According to DLPNO-CCSD(T)/CBS//B3LYP-D4 plus ωB97M-V/SMD solvation with no outer waters, the reaction [Cd(HO₂)(H₂O)₅]⁺ + HO₂⁻ ⇌ [Cd(HO₂)₂(H₂O)₄] + H₂O in water (ligand, in any protonation state: peroxide) (remark: the same calculation in ωB97M-V/SMD missed its lab check; the method's mean absolute error on like measurements is 9.5 log units; a structure keeps a stray imaginary mode) has a binding constant expressed as log10 K at 25 °C of 7.5.